Computed values

crystal, symmetry, system, experiment, theory, specific surface energy [J m⁻²]
cadmium monoxide(111), Pm-3n, thickness t = 3.6 Å, "CdO (Fm-3m): mean surface energy = 0.5 J/m² (rough surface enthalpy from heat of dissolution of powder, heat of solution calorimetry)", N12, 0.49